Calculated properties

DFT-r2SCAN gives FeZn2 (No. 139) a density of states within about 0.2 eV of the Fermi level of 0.372 states/eV per atom, a mean Fermi velocity of 6.471 10⁵ m/s, a spin polarisation near the Fermi level of -31.51 % and a largest spin moment on one atom of 2.797 μB.
optB86b-vdW predicts that the (001) surface plane of FeB-type hafnium monosilicide (t_film = 10.4 Å) has a work function of 4.21 eV.
DFT-r2SCAN gives Ru4Pd4SbAs3 (P-43m) a volume of 16.5 Å³/atom.
r2SCAN+D4 gives an As dopant on a Se site (site 5 of 5) in Mg3Cd3Se5Te (No. 156) (1 out of 20) a substitution energy of 3.00 eV.
N12 gives a (10-11) slab of Au4InGa2 (film thickness ~11 Å, plane indexed on the ordered lattice, Sn replacing the outermost Ga atoms) a work function of 4.13 eV.
DFT-PBEsol predicts that Cr substituting for Fe (site 3 of 6) in Fe6Co2Pd3Ni (P4mm) (8.33% Cr) (remark: doubtful) has a density of states within about 0.4 eV of the Fermi level of 0.881 states/eV per atom, a spin polarisation near the Fermi level of -51.17 %, a net spin moment of the cell of 36.27 μB and a largest spin moment on one atom of 2.907 μB.
BLYP gives the (100) surface plane of RuRhNi2 (No. 119) (t_film = 7.2 Å) a work function of 4.42 eV.
N12-SX predicts that a freestanding sheet of strontium dithionate (SrS2O6) (No. 146) (4-layer-thick film) (remark: doubtful: the cells may differ in a second way, such as a distortion that only some of them made, so their differences needn't come from the stated change) has a theoretical smallest direct gap of 7.460 eV.
HSE06+D3 predicts that a Si dopant on a C site in Sc2CF2 (No. 164) (25% Si-doped) has a theoretical widest gap near the Fermi level of 0.980 eV and a theoretical gap between filled and empty levels of 0.980 eV.
DFT-PBEsol predicts that a neutral S-on-Pt antisite (6-fold site) in Pt2AgS3 (No. 164) (36 atoms per supercell) has a theoretical gap between filled and empty levels of 0.000 eV.
BLYP predicts that Ta5Ga2Si (No. 69) has a density of states within about 0.4 eV of the Fermi level of 0.433 states/eV per atom.
DFT-HSE06 predicts that YLuAu6 (No. 25) has a bulk modulus of 113 GPa.
DFT (LDA) predicts that tetragonal caesium superoxide has a density of states within about 0.4 eV of the Fermi level of 1.482 states/eV per atom.
DFT-HSE06 gives a (10-11) film of Sr4In2Ga (about 14 Å thick (on the ordered crystal's own axes), with Ba for the outermost Sr) a work function of 2.59 eV.
PET-MAD-S 1.6 (machine-learned potential) predicts that the (11-20) surface plane of V4AuAlC2 (No. 187) (t_film = 5.8 Å) has a surface energy of 2.78 J/m2.
rev-vdW-DF2 predicts that the (110) surface of TaW5Mo4 (P4/mmm) (6.7 Å film) has a density of states within about 0.2 eV of the Fermi level of 0.997 states/eV per atom.
DFT-r2SCAN predicts that a Ru dopant on a Sn site in stannite copper zinc tin sulphide (1 out of 4) has a substitution energy of 1.14 eV.
DFT-HSE06 gives a neutral W vacancy in VWIr2 (P4/mmm) (32-atom cell, from the pure elements) (remark: doubtful: it includes the strain energy of another functional's geometry) a formation energy of 3.36 eV.
DFT-HSE06 predicts that the (11-20) surface of V4N2PAs (P-6m2) (7.5 Å film) has a theoretical band gap of 0.00 eV.
PET-OMat-S (machine-learned potential) predicts that a Ca dopant on a La site in orthorhombic lanthanum gallium oxide (No. 62) (1 out of 8) has a substitution energy of 2.71 eV.
r2SCAN+D4 gives a neutral N interstitial defect in Sb8Te3 (No. 12) (33 atoms per supercell) a density of states within about 0.4 eV of the Fermi level of 0.212 states/eV per atom.
DFT-HSE06 gives RbAgO2 (No. 15) a theoretical widest gap near the Fermi level of 2.966 eV and a theoretical gap between filled and empty levels of 2.966 eV.
DFT-PBEsol predicts that N substituting for P (site 1 of 2) in SrV2P4O14 (P-1) (1 in 8) has a net spin moment of the cell of 8 μB and a largest spin moment on one atom of 1.647 μB.
DFT-HSE06 predicts that Cs2AgCuO4 (Amm2) has a formation energy of -0.73 eV/atom.